Computed values

With DFT (PBEsol), we obtain for an oxygen-for-sulfur substitution in a sheet of BiSF (25% O doping) (remark: doubtful) a conduction band minimum below the vacuum level of 5.27 eV. With r2SCAN+rVV10, we obtain for the CuMgP (10-10) surface in P63mc, No. 186 (film 6.8 angstroms in thickness) a conduction band minimum below the vacuum level of 4.27 eV.